Relaxed structures from a DFT study of an O vacancy near the interface of orthorhombic HfO2(100) on amorphous Al2O3

They can include metastable forms and reference structures, such as a clean host or a free molecule. Learned potentials proposed many of the starting structures, and made any amorphous part.

A periodic cell (Al54Hf50O180, charge +2), relaxed in HSE06:
284
Lattice="11.2608 0 0 0.0512 11.2991 0 0 0 24.4026" pbc="T T T"
O 2.324 5.8 0.008
O 6.207 1.461 0.089
O 1.315 3.378 0.124
O 4.745 4.641 0.134
O 3.739 8.027 0.131
O 4.457 10.688 0.101
O 10.048 10.009 0.313
O 6.736 8.72 0.411
O 8.991 2.201 0.531
O 10.831 6.438 0.515
O 1.807 10.936 0.54
Hf 6.413 10.842 0.906
Hf 1.868 1.649 1.102
Hf 8.758 4.192 1.121
Hf 4.011 6.303 1.176
Hf 11.061 8.322 1.205
Hf 5.518 2.924 1.431
Hf 0.95 5.045 1.412
Hf 3.254 9.653 1.463
Hf 9.84 0.603 1.553
Hf 7.611 7.39 1.643
O 3.737 1.851 1.772
O 10.521 3.984 2.04
O 5.953 6.283 1.951
O 1.551 8.505 2.032
O 8.147 10.87 1.98
O 0.425 1.157 2.49
O 7.261 3.411 2.488
O 2.695 5.639 2.527
O 9.44 7.972 2.456
O 5.073 10.157 2.493
O 5.995 1.252 2.718
O 1.569 3.421 2.745
O 8.345 5.669 2.682
O 3.821 7.947 2.754
O 10.576 10.24 2.808
O 4.834 4.064 3.066
O 0.336 6.383 3.059
O 2.654 10.869 3.104
O 9.35 1.734 3.217
O 7.118 8.566 3.256
Hf 4.322 0.616 3.728
Hf 11.081 2.876 3.771
Hf 6.55 5.124 3.755
Hf 2.069 7.407 3.801
Hf 8.831 9.691 3.776
Hf 7.511 1.83 4.084
Hf 3.04 4.065 4.096
Hf 9.834 6.353 4.101
Hf 5.287 8.636 4.112
Hf 0.821 10.875 4.096
O 3.162 2.021 4.588
O 9.951 4.332 4.637
O 5.396 6.554 4.593
O 0.923 8.838 4.634
O 7.682 11.094 4.654
O 0.135 1.3 5.113
O 6.88 3.577 5.093
O 2.387 5.809 5.096
O 9.178 8.101 5.108
O 4.654 10.379 5.128
O 8.037 5.837 5.301
O 5.771 1.307 5.364
O 1.295 3.539 5.371
O 3.534 8.091 5.366
O 10.303 10.354 5.386
O 8.774 2.055 5.817
O 4.303 4.281 5.79
O 11.078 6.567 5.788
O 6.532 8.825 5.847
O 2.072 11.064 5.822
Hf 1.926 1.793 6.394
Hf 8.681 4.098 6.377
Hf 4.198 6.337 6.374
Hf 10.946 8.621 6.398
Hf 6.461 10.872 6.408
Hf 9.913 0.638 6.723
Hf 5.445 2.874 6.732
Hf 0.946 5.124 6.72
Hf 7.719 7.406 6.709
Hf 3.236 9.664 6.753
O 6.037 6.23 7.208
O 3.747 1.718 7.287
O 10.507 3.975 7.273
O 1.514 8.557 7.28
O 8.269 10.785 7.305
O 0.448 1.131 7.707
O 7.22 3.421 7.708
O 2.727 5.658 7.672
O 9.498 7.934 7.751
O 5.029 10.179 7.799
O 8.406 5.662 7.938
O 6.104 1.156 8.019
O 1.591 3.393 8.022
O 3.881 7.927 7.97
O 10.602 10.178 7.989
O 0.384 6.264 8.433
O 9.359 1.763 8.469
O 4.877 3.977 8.462
O 7.155 8.477 8.454
O 2.68 10.774 8.489
Hf 4.363 0.582 9.046
Hf 11.055 2.861 9.023
Hf 6.595 5.139 8.979
Hf 2.114 7.359 8.982
Hf 8.816 9.679 9.065
Hf 9.841 6.367 9.339
Hf 0.817 10.778 9.292
Hf 7.565 1.834 9.416
Hf 3.084 3.993 9.359
Hf 5.363 8.548 9.396
O 5.348 6.505 9.801
O 3.169 1.961 9.921
O 0.931 8.77 9.898
O 10.015 4.343 9.973
O 7.679 11.118 9.965
O 2.439 5.728 10.214
O 0.185 1.211 10.27
O 6.984 3.586 10.312
O 9.261 8.098 10.396
O 8.024 5.867 10.505
O 4.714 10.315 10.491
O 3.51 8.039 10.627
O 10.268 10.397 10.599
O 5.707 1.341 10.706
O 1.292 3.478 10.697
O 6.73 8.866 11
O 8.833 2.023 11.154
O 4.333 4.23 11.2
O 11.067 6.591 11.162
O 2.078 10.894 11.175
Hf 1.845 1.57 11.503
Hf 8.578 4.144 11.626
Hf 4.08 6.265 11.596
Hf 11.013 8.719 11.624
Hf 6.479 10.825 11.7
Hf 0.785 5.037 11.89
Hf 7.838 7.393 11.933
Hf 3.368 9.518 12.087
Hf 9.947 0.611 12.158
Hf 5.298 2.742 12.209
O 5.881 6.794 12.318
O 10.392 4.095 12.634
O 3.386 1.967 12.726
O 2.365 5.882 12.715
O 8.386 10.628 12.671
O 1.49 8.502 12.757
O 0.369 1.629 12.907
O 7.074 3.398 12.943
O 8.302 5.69 13.059
O 9.646 8.06 13.097
O 11.053 10.309 13.089
O 6.118 0.943 13.217
O 5.186 9.788 13.151
O 3.8 7.688 13.385
O 7.365 8.213 13.821
O 9.359 1.951 13.908
Al 10.898 2.96 13.929
O 1.352 3.838 13.9
Al 5.603 7.761 13.859
O 2.856 10.409 13.876
Al 2.108 7.131 14.011
O 4.414 3.769 14.104
Al 8.645 9.478 14.051
Al 2.883 2.881 14.162
Al 1.188 9.882 14.165
Al 7.846 2.712 14.357
O 0.329 6.334 14.419
Al 7.654 5.73 14.693
Al 10.163 7.333 14.692
Al 6.376 0.357 14.847
O 5.909 6.066 14.773
Al 4.199 9.916 14.976
Al 4.482 5.128 15.186
O 7.775 10.546 15.238
O 1.577 8.384 15.256
O 8.018 4.138 15.404
Al 0.967 4.931 15.38
O 2.767 5.768 15.353
O 5.244 8.492 15.449
O 10.003 9.021 15.376
O 6.919 1.848 15.55
O 2.403 2.089 15.549
O 10.742 3.865 15.566
O 0.793 10.944 15.616
O 8.919 6.557 15.695
O 5.061 11.259 15.811
Al 1.73 0.875 16.49
O 3.217 9.899 16.502
Al 9.309 4.011 16.619
Al 10.99 9.929 16.555
O 4.475 4.849 16.946
Al 6.119 8.101 16.934
Al 2.208 8.584 16.912
Al 8.207 10.28 16.923
Al 7.279 1.994 17.246
O 1.159 5.195 17.201
O 9.03 2.355 17.257
O 7.858 8.598 17.269
Al 2.923 5.61 17.434
O 6.65 6.439 17.4
O 9.807 10.893 17.419
Al 4.352 10.896 17.487
Al 8.541 6.858 17.563
O 0.546 1.416 17.714
O 3.076 7.329 17.748
O 7.289 0.283 17.775
O 0.711 9.102 17.772
O 2.853 0.638 17.861
O 5.336 9.314 17.891
Al 5.933 4.884 17.955
O 8.872 5.067 17.976
Al 10.138 1.253 18.091
O 6.421 3.197 18.106
O 10.267 7.089 18.262
Al 0.222 5.802 18.582
O 5.051 0.086 19.079
Al 1.703 1.083 19.162
O 3.097 5.3 19.269
Al 0.053 8.29 19.266
O 1.203 6.948 19.488
Al 6.987 11.28 19.489
Al 4.994 9.201 19.584
O 10.15 2.014 19.731
O 10.766 4.674 19.721
O 5.831 4.959 19.739
Al 3.046 7.208 19.708
O 1.659 2.815 19.773
O 7.843 6.799 19.841
O 3.208 9.157 19.78
Al 8.959 5.112 19.918
O 4.929 7.453 19.924
O 0.61 11.133 19.909
O 8.72 0.082 20.131
O 9.805 8.887 20.086
O 4.437 2.762 20.206
Al 6.266 3.281 20.231
Al 3.059 3.837 20.213
O 6.776 1.536 20.315
O 8.108 3.63 20.302
Al 0.043 3.154 20.372
O 6.484 9.832 20.369
Al 4.497 1.021 20.454
Al 6.204 6.453 20.508
O 2.797 0.542 20.553
Al 8.565 1.891 20.627
Al 10.303 10.562 20.577
Al 2.099 10.187 20.719
O 0.84 8.919 20.931
Al 8.905 7.68 21.086
O 9.293 5.974 21.521
O 2.985 7.132 21.834
O 2.564 4.234 21.939
O 5.059 0.216 21.979
O 0.158 2.793 22.109
O 6.156 3.312 22.143
Al 6.367 10.128 22.113
O 7.81 8.644 22.165
O 6.167 6.206 22.343
O 10.409 10.617 22.339
O 8.71 1.993 22.405
Al 0.427 8.038 22.366
O 2.833 9.992 22.407
O 0.487 6.271 22.452
O 5.382 8.72 22.567
Al 2.146 5.822 22.66
O 9.955 8.016 22.762
Al 3.678 8.456 22.8
Al 1.762 2.933 22.868
Al 3.656 0.105 23.077
Al 5.96 4.673 23.226
Al 10.011 6.053 23.191
Al 9.064 9.689 23.162
Al 7.203 2.328 23.292
Al 6.783 7.681 23.278
O 2.712 1.562 23.378
Al 10.123 2.505 23.421
O 7.524 10.732 23.388
O 9.826 4.308 23.752
O 0.862 8.873 23.834
Al 0.347 10.649 23.802
O 11.11 1.097 24.226
O 8.092 6.57 24.222
O 7.074 3.84 24.343

A periodic cell (Al54Hf50O180, charge +1, net moment 1 μB), relaxed in HSE06:
284
Lattice="11.2608 0 0 0.0512 11.2991 0 0 0 24.4026" pbc="T T T"
O 6.23 1.488 0.1
O 1.368 3.393 0.144
O 8.489 6.211 0.114
O 3.63 8.126 0.107
O 4.474 10.718 0.096
O 4.725 4.522 0.188
O 10.044 10.03 0.318
O 6.826 8.721 0.376
O 8.973 2.194 0.489
O 11.031 6.471 0.519
O 1.815 10.947 0.537
Hf 6.422 10.892 0.924
Hf 1.902 1.66 1.114
Hf 8.793 4.278 1.107
Hf 4.105 6.36 1.057
Hf 11.086 8.344 1.202
Hf 5.548 2.953 1.44
Hf 1.034 5.064 1.403
Hf 9.845 0.628 1.538
Hf 3.265 9.689 1.472
Hf 7.616 7.315 1.591
O 3.768 1.823 1.803
O 5.972 6.222 2.018
O 8.165 10.878 1.973
O 10.563 4.034 2.055
O 1.562 8.548 2.053
O 9.457 7.95 2.418
O 0.436 1.165 2.477
O 7.298 3.421 2.501
O 2.784 5.646 2.485
O 5.099 10.172 2.486
O 6.041 1.23 2.713
O 3.867 7.964 2.719
O 1.616 3.411 2.75
O 8.354 5.666 2.775
O 10.585 10.243 2.807
O 4.881 3.997 3.137
O 0.397 6.369 3.102
O 2.67 10.892 3.121
O 9.374 1.75 3.209
O 7.142 8.53 3.224
Hf 4.349 0.636 3.722
Hf 8.836 9.668 3.743
Hf 11.107 2.891 3.753
Hf 6.574 5.117 3.787
Hf 2.119 7.405 3.773
Hf 7.538 1.837 4.072
Hf 3.074 4.075 4.086
Hf 9.867 6.34 4.092
Hf 5.322 8.633 4.095
Hf 0.831 10.869 4.09
O 3.187 2.026 4.608
O 5.424 6.565 4.617
O 0.958 8.83 4.639
O 7.709 11.084 4.643
O 9.981 4.324 4.662
O 0.159 1.301 5.105
O 6.914 3.563 5.122
O 2.422 5.816 5.091
O 9.208 8.091 5.089
O 4.683 10.377 5.118
O 8.066 5.826 5.344
O 5.793 1.307 5.359
O 1.318 3.545 5.372
O 3.561 8.097 5.355
O 10.328 10.348 5.385
O 8.799 2.045 5.82
O 4.329 4.288 5.809
O 11.094 6.562 5.811
O 6.569 8.827 5.837
O 2.088 11.063 5.827
Hf 1.946 1.796 6.382
Hf 8.706 4.088 6.386
Hf 4.218 6.341 6.371
Hf 10.971 8.612 6.384
Hf 6.485 10.87 6.39
Hf 9.939 0.631 6.712
Hf 5.468 2.872 6.729
Hf 0.967 5.123 6.714
Hf 7.741 7.4 6.705
Hf 3.256 9.664 6.738
O 6.055 6.234 7.223
O 3.766 1.715 7.29
O 10.532 3.975 7.289
O 1.535 8.554 7.283
O 8.29 10.782 7.303
O 0.466 1.13 7.707
O 7.24 3.415 7.723
O 2.742 5.659 7.674
O 9.514 7.933 7.747
O 5.047 10.177 7.789
O 6.125 1.151 8.014
O 1.613 3.387 8.023
O 8.423 5.656 7.956
O 3.899 7.926 7.968
O 10.623 10.171 7.987
O 0.402 6.26 8.444
O 9.378 1.759 8.471
O 4.895 3.971 8.47
O 7.17 8.477 8.458
O 2.699 10.767 8.49
Hf 4.379 0.579 9.033
Hf 11.073 2.857 9.019
Hf 6.609 5.137 8.982
Hf 2.13 7.357 8.978
Hf 8.834 9.677 9.053
Hf 9.856 6.363 9.338
Hf 0.835 10.772 9.284
Hf 7.581 1.833 9.408
Hf 3.1 3.991 9.354
Hf 5.377 8.544 9.389
O 5.359 6.503 9.808
O 3.186 1.956 9.923
O 0.943 8.765 9.9
O 10.033 4.339 9.984
O 7.691 11.112 9.962
O 2.454 5.724 10.213
O 0.2 1.202 10.27
O 6.994 3.58 10.319
O 9.27 8.094 10.393
O 8.035 5.86 10.513
O 4.727 10.31 10.488
O 3.519 8.036 10.629
O 10.278 10.392 10.594
O 5.721 1.337 10.696
O 1.306 3.472 10.696
O 6.734 8.858 11.005
O 8.845 2.019 11.154
O 4.343 4.228 11.206
O 11.074 6.588 11.17
O 2.093 10.887 11.177
Hf 1.861 1.563 11.498
Hf 8.589 4.14 11.626
Hf 4.086 6.261 11.598
Hf 11.019 8.713 11.619
Hf 6.49 10.819 11.688
Hf 0.789 5.029 11.887
Hf 7.842 7.386 11.934
Hf 3.378 9.512 12.088
Hf 9.961 0.606 12.15
Hf 5.31 2.733 12.2
O 5.884 6.787 12.326
O 10.398 4.089 12.64
O 3.394 1.966 12.727
O 2.364 5.883 12.713
O 8.393 10.629 12.669
O 1.494 8.497 12.758
O 0.383 1.627 12.903
O 7.083 3.385 12.944
O 8.304 5.683 13.066
O 9.644 8.056 13.09
O 11.059 10.304 13.082
O 6.106 0.931 13.201
O 5.191 9.779 13.157
O 3.802 7.683 13.391
O 7.365 8.21 13.819
O 9.375 1.94 13.904
Al 10.91 2.952 13.93
O 1.355 3.844 13.896
Al 5.606 7.757 13.865
O 2.856 10.402 13.877
Al 2.104 7.128 14.013
Al 8.641 9.474 14.047
O 4.409 3.77 14.112
Al 2.882 2.88 14.16
Al 1.187 9.874 14.162
Al 7.865 2.704 14.352
O 0.318 6.332 14.421
Al 7.654 5.713 14.701
Al 10.148 7.326 14.689
Al 6.365 0.343 14.83
O 5.909 6.057 14.781
Al 4.193 9.906 14.982
Al 4.468 5.133 15.188
O 7.758 10.531 15.23
O 2.754 5.779 15.349
O 1.569 8.383 15.259
O 8.037 4.122 15.406
Al 0.96 4.933 15.381
O 9.992 9.016 15.367
O 6.927 1.83 15.52
O 2.372 2.084 15.535
O 5.239 8.483 15.46
O 10.75 3.849 15.571
O 0.778 10.935 15.608
O 8.904 6.559 15.696
O 5.05 11.259 15.804
Al 1.696 0.875 16.481
O 3.207 9.899 16.505
Al 10.969 9.927 16.549
Al 9.319 3.981 16.635
O 4.446 4.858 16.946
Al 2.185 8.596 16.919
Al 8.18 10.267 16.919
Al 6.099 8.094 16.956
Al 7.274 1.983 17.217
O 1.144 5.212 17.203
O 9.024 2.326 17.266
O 7.835 8.588 17.275
Al 2.906 5.632 17.445
O 6.638 6.425 17.411
O 9.778 10.873 17.411
Al 4.336 10.908 17.484
Al 8.529 6.846 17.574
O 0.504 1.396 17.705
O 7.253 0.275 17.751
O 2.828 0.648 17.845
O 3.063 7.351 17.754
O 0.689 9.118 17.779
Al 5.916 4.856 17.938
O 5.32 9.326 17.903
O 6.409 3.19 18.037
O 8.912 5.062 17.976
Al 10.103 1.215 18.145
O 10.251 7.117 18.247
Al 0.196 5.823 18.578
O 5.032 0.112 19.075
Al 1.666 1.109 19.138
O 3.084 5.329 19.273
Al 11.265 8.298 19.274
Al 6.919 0.016 19.473
O 1.18 6.975 19.478
Al 4.985 9.22 19.603
O 10.155 2.077 19.733
O 1.654 2.851 19.721
O 5.806 4.94 19.712
Al 3.025 7.234 19.723
O 10.768 4.723 19.766
O 7.863 6.774 19.826
O 3.195 9.184 19.811
O 4.931 7.467 19.904
O 0.557 11.154 19.902
O 8.746 0.128 20.034
Al 8.959 5.13 19.958
O 9.746 8.857 20.143
O 4.427 2.783 20.234
Al 3.05 3.86 20.203
O 6.782 1.558 20.316
Al 6.253 3.301 20.317
O 8.086 3.655 20.296
Al 4.449 1.04 20.441
Al 0.06 3.19 20.383
Al 6.205 6.44 20.448
O 6.489 9.87 20.37
O 2.751 0.574 20.515
Al 8.569 1.929 20.611
Al 10.265 10.544 20.593
Al 2.046 10.227 20.704
O 0.788 8.946 20.927
Al 8.823 7.655 21.174
O 9.244 5.958 21.595
O 2.936 7.176 21.788
O 2.542 4.266 21.914
O 5.014 0.252 21.958
O 0.205 2.772 22.099
Al 6.321 10.182 22.106
O 6.178 3.347 22.189
O 6.19 6.196 22.248
O 7.67 8.572 22.232
O 10.335 10.603 22.348
O 8.732 2.015 22.38
O 0.45 6.301 22.433
Al 0.331 8.059 22.358
O 2.724 10.091 22.407
O 5.204 8.842 22.499
Al 2.114 5.858 22.625
O 9.873 8.021 22.824
Al 3.51 8.53 22.787
Al 1.787 2.964 22.882
Al 3.644 0.136 23.093
Al 8.985 9.664 23.21
Al 7.271 2.373 23.346
Al 5.955 4.73 23.275
Al 10.003 6.008 23.275
Al 6.388 7.733 23.258
O 2.738 1.601 23.394
Al 10.153 2.486 23.409
O 7.49 10.761 23.363
O 9.966 4.249 23.771
O 0.844 8.893 23.799
Al 0.333 10.659 23.785
O 11.129 1.103 24.212
O 7.096 3.883 24.367
O 2.4 5.808 24.351

A periodic cell (Al54Hf50O180), relaxed in HSE06:
284
Lattice="11.2608 0 0 0.0512 11.2991 0 0 0 24.4026" pbc="T T T"
O 6.256 1.505 0.144
O 1.417 3.415 0.147
O 3.562 8.159 0.097
O 4.53 10.71 0.084
O 4.752 4.54 0.173
O 8.572 6.148 0.153
O 8.968 2.181 0.448
O 7.522 9.05 0.41
O 10.078 10.101 0.39
O 11.089 6.492 0.524
O 1.855 10.973 0.514
Hf 6.493 10.917 0.92
Hf 4.166 6.401 1.005
Hf 1.926 1.674 1.104
Hf 8.824 4.275 1.115
Hf 11.087 8.364 1.215
Hf 5.566 2.977 1.449
Hf 1.083 5.092 1.391
Hf 7.551 7.301 1.462
Hf 3.284 9.719 1.464
Hf 9.885 0.67 1.562
O 3.785 1.834 1.8
O 10.605 4.053 2.048
O 5.949 6.203 2.07
O 1.562 8.596 2.068
O 8.181 11.054 2.067
O 9.477 7.952 2.426
O 0.476 1.186 2.486
O 7.322 3.432 2.497
O 2.83 5.682 2.467
O 5.138 10.196 2.464
O 6.036 1.276 2.747
O 3.889 8.001 2.704
O 1.652 3.441 2.753
O 8.354 5.696 2.755
O 10.584 10.281 2.845
O 0.426 6.383 3.108
O 2.692 10.905 3.126
O 9.421 1.829 3.22
O 4.904 3.995 3.155
O 7.137 8.53 3.164
Hf 4.361 0.655 3.726
Hf 8.825 9.663 3.706
Hf 11.143 2.93 3.756
Hf 6.6 5.139 3.783
Hf 2.143 7.425 3.753
Hf 7.569 1.834 4.054
Hf 3.102 4.103 4.077
Hf 9.867 6.379 4.052
Hf 5.345 8.644 4.079
Hf 0.849 10.882 4.096
O 3.208 2.048 4.617
O 5.442 6.583 4.632
O 0.983 8.844 4.649
O 10.001 4.354 4.656
O 7.733 11.086 4.665
O 0.184 1.322 5.107
O 6.94 3.562 5.113
O 2.442 5.836 5.084
O 9.213 8.113 5.085
O 4.705 10.386 5.111
O 8.079 5.842 5.336
O 5.813 1.312 5.373
O 1.338 3.567 5.374
O 3.576 8.112 5.351
O 10.358 10.361 5.404
O 8.82 2.053 5.824
O 4.348 4.304 5.818
O 11.099 6.581 5.805
O 6.592 8.837 5.825
O 2.114 11.082 5.832
Hf 1.961 1.815 6.38
Hf 8.722 4.098 6.366
Hf 4.231 6.356 6.364
Hf 10.986 8.622 6.375
Hf 6.503 10.877 6.386
Hf 9.956 0.638 6.707
Hf 5.487 2.88 6.717
Hf 0.97 5.145 6.699
Hf 7.756 7.409 6.697
Hf 3.27 9.672 6.728
O 6.069 6.247 7.227
O 3.779 1.729 7.298
O 10.545 3.983 7.288
O 1.547 8.568 7.289
O 8.303 10.797 7.314
O 0.481 1.137 7.708
O 7.252 3.425 7.714
O 2.745 5.673 7.664
O 9.522 7.943 7.745
O 5.056 10.184 7.786
O 6.136 1.158 8.019
O 1.625 3.394 8.022
O 8.437 5.662 7.951
O 3.91 7.932 7.966
O 10.635 10.177 7.994
O 0.408 6.269 8.443
O 9.391 1.768 8.477
O 4.907 3.978 8.473
O 7.176 8.487 8.455
O 2.711 10.772 8.493
Hf 4.389 0.585 9.028
Hf 11.085 2.863 9.012
Hf 6.62 5.142 8.973
Hf 2.139 7.36 8.971
Hf 8.845 9.681 9.047
Hf 3.111 3.99 9.346
Hf 9.862 6.366 9.332
Hf 0.847 10.771 9.28
Hf 7.591 1.834 9.401
Hf 5.384 8.545 9.383
O 5.368 6.505 9.809
O 3.195 1.959 9.93
O 0.949 8.765 9.903
O 10.046 4.341 9.99
O 7.695 11.111 9.966
O 2.468 5.723 10.202
O 0.206 1.201 10.267
O 7.011 3.581 10.307
O 9.27 8.092 10.389
O 8.041 5.857 10.51
O 4.732 10.309 10.487
O 3.522 8.036 10.628
O 10.281 10.39 10.593
O 5.723 1.341 10.698
O 1.31 3.472 10.695
O 6.732 8.852 11.008
O 8.848 2.016 11.159
O 4.348 4.221 11.217
O 11.076 6.584 11.17
O 2.099 10.886 11.179
Hf 1.863 1.562 11.492
Hf 8.588 4.133 11.621
Hf 4.083 6.257 11.593
Hf 11.018 8.708 11.613
Hf 6.49 10.815 11.681
Hf 0.778 5.019 11.889
Hf 7.837 7.377 11.931
Hf 9.964 0.599 12.146
Hf 3.378 9.507 12.088
Hf 5.298 2.719 12.211
O 5.881 6.773 12.328
O 10.391 4.076 12.647
O 3.385 1.95 12.742
O 2.357 5.878 12.703
O 8.392 10.625 12.667
O 1.49 8.486 12.758
O 0.387 1.618 12.9
O 7.079 3.371 12.945
O 8.297 5.669 13.068
O 9.634 8.045 13.075
O 11.057 10.294 13.076
O 6.089 0.917 13.194
O 5.185 9.771 13.16
O 3.798 7.67 13.388
O 7.355 8.203 13.809
O 9.381 1.918 13.901
Al 10.912 2.935 13.935
O 1.347 3.843 13.889
Al 5.602 7.742 13.866
O 2.846 10.387 13.878
Al 2.096 7.118 14.01
Al 8.631 9.462 14.039
O 4.391 3.746 14.132
Al 2.86 2.861 14.172
Al 1.178 9.86 14.162
Al 7.874 2.683 14.345
O 0.3 6.318 14.413
Al 7.65 5.675 14.706
Al 10.126 7.308 14.674
Al 6.346 0.321 14.82
O 5.903 6.03 14.78
Al 4.178 9.891 14.988
Al 4.448 5.124 15.187
O 7.73 10.501 15.218
O 2.736 5.775 15.339
O 1.557 8.37 15.258
O 9.979 8.996 15.347
O 8.059 4.09 15.413
Al 0.944 4.925 15.381
O 6.936 1.8 15.499
O 2.297 2.084 15.541
O 5.222 8.461 15.461
O 10.753 3.816 15.581
O 0.753 10.918 15.601
O 8.883 6.552 15.686
O 5.025 11.258 15.794
Al 1.625 0.874 16.497
O 3.189 9.892 16.505
Al 10.941 9.91 16.541
Al 9.328 3.914 16.668
O 4.412 4.851 16.942
Al 2.162 8.595 16.923
Al 8.144 10.233 16.907
Al 6.068 8.072 16.968
Al 7.269 1.951 17.198
O 1.122 5.226 17.199
O 9.012 2.271 17.318
O 7.803 8.557 17.268
Al 2.884 5.639 17.45
O 6.62 6.396 17.413
O 9.735 10.819 17.393
Al 4.304 10.918 17.479
Al 8.516 6.825 17.562
O 7.205 0.243 17.719
O 0.424 1.332 17.735
O 3.056 7.356 17.746
O 2.784 0.65 17.839
O 0.67 9.123 17.782
Al 5.891 4.822 17.917
O 5.301 9.332 17.894
O 6.389 3.17 17.968
O 8.947 5.051 17.969
O 10.223 7.142 18.243
Al 10.027 1.109 18.277
Al 0.166 5.846 18.569
O 5.005 0.128 19.067
Al 1.61 1.11 19.138
O 3.066 5.34 19.268
Al 11.232 8.312 19.288
Al 6.898 0.031 19.446
O 1.163 6.998 19.457
Al 4.974 9.226 19.596
O 1.654 2.871 19.688
O 5.77 4.9 19.684
Al 3.007 7.245 19.727
O 10.171 2.152 19.763
O 10.771 4.772 19.797
O 7.851 6.753 19.832
O 3.18 9.196 19.814
O 8.825 0.186 19.881
O 4.925 7.469 19.872
O 0.503 11.152 19.93
Al 8.957 5.154 19.985
Al 3.051 3.868 20.192
O 9.71 8.846 20.189
O 6.823 1.564 20.286
O 4.417 2.771 20.251
O 8.059 3.693 20.296
O 6.495 9.881 20.345
Al 4.389 1.027 20.436
Al 0.086 3.24 20.396
Al 6.241 3.287 20.359
Al 6.178 6.407 20.401
O 2.697 0.58 20.499
Al 8.586 1.982 20.596
Al 2.015 10.231 20.711
Al 10.228 10.528 20.66
O 0.757 8.95 20.94
Al 8.772 7.66 21.225
O 9.225 5.968 21.627
O 2.938 7.189 21.756
O 4.973 0.227 21.92
O 2.54 4.295 21.893
O 0.254 2.792 22.099
Al 6.296 10.156 22.09
O 6.2 3.274 22.21
O 6.111 6.105 22.168
O 7.573 8.529 22.242
O 8.781 2.038 22.352
O 0.433 6.352 22.426
Al 0.24 8.11 22.385
O 2.703 10.111 22.403
O 10.261 10.567 22.405
O 5.172 8.829 22.508
Al 2.097 5.892 22.604
Al 3.469 8.547 22.777
Al 1.828 2.989 22.887
O 9.802 8.014 22.915
Al 3.649 0.132 23.108
Al 6.295 7.597 23.233
Al 5.977 4.682 23.257
Al 10.015 6.011 23.301
O 7.438 10.887 23.251
O 2.785 1.627 23.385
Al 7.346 2.328 23.389
Al 10.193 2.497 23.391
Al 8.793 9.592 23.44
O 10.019 4.244 23.776
O 0.819 8.925 23.803
Al 0.285 10.679 23.785
O 11.169 1.142 24.211
O 2.435 5.819 24.318
O 7.128 3.883 24.361
